Calculated properties

hexafluoroacetylacetone (enol) adsorbed on TiN(111), with a full layer of O in the places of the next N, and H on one O in three, coverage 1.08 per nm², intact by rev-vdW-DF2 (remark: an idealized termination; a bond of the surface opens) => shortest bond from adsorbate O to surface Ti 1.91 Å